Simulation summary

harmonic transition-state theory on RPBE//rev-vdW-DF2 predicts that the Ir(CHD)* → Ir(cyclo-CH2CHCHCHCHCH)* + H* step on Ir(211) (chd: 1,3-cyclohexadiene) (remark: the barrier may be far too high, as the path may not begin at the reactant's lowest pose) has a log10 k_f(200 °C) in s⁻¹ of 9.2, a log10 k_f(300 °C) in s⁻¹ of 9.8, a log10 k_f(400 °C) in s⁻¹ of 10.3 and a log10(k_rev/s⁻¹) at 300 °C, per site at unit coverages of 4.7. harmonic transition-state theory on r2SCAN+rVV10//rev-vdW-DF2 gives NH3* decomposition to NH2* + H* over Ru(10-15) in the presence of coadsorbed ethylcyclopentadienyl (EtCp) at 1.8 nm⁻² (1.69 nm² cell) (remark: the same calculation in rev-vdW-DF2 missed its lab check on clean surfaces' barriers) a log10 k_f(200 °C) in s⁻¹ of 5.6, a log10 k_f(300 °C) in s⁻¹ of 6.8, a log10 k_f(400 °C) in s⁻¹ of 7.7 and a log10(k_rev/s⁻¹) at 300 °C, per site at unit coverages of -2.2. harmonic transition-state theory on r2SCAN+rVV10//rev-vdW-DF2 gives Mo(CO)6(ads) → Mo(CO)5(ads) + CO(ads) on Mo/Si-terminated t-MoSi2(110) (remark: the same calculation in rev-vdW-DF2 missed its lab check on barriers; DFT didn't follow the whole path; the saddle is mainly another motion than the bond's breaking) a log10 k_f(200 °C) in s⁻¹ of 8.8, a log10 k_f(300 °C) in s⁻¹ of 9.4, a log10 k_f(400 °C) in s⁻¹ of 9.9 and a log10 of the reactive sticking coefficient at 300 °C of 0.0. harmonic transition-state theory on r2SCAN+rVV10//rev-vdW-DF2 predicts that the reaction CH3CCHC(CH2)O* → CH2CCHC(CH2)O* + H* on Al/Cu-terminated η2-CuAl(001) (axes b < c < a) (remark: the same calculation in rev-vdW-DF2 missed its lab check on barriers) has a log10 k_f(200 °C) in s⁻¹ of -1.0, a log10 k_f(300 °C) in s⁻¹ of 1.3, a log10 k_f(400 °C) in s⁻¹ of 2.9 and a log10(k_rev/s⁻¹) at 300 °C, per site at unit coverages of 4.5.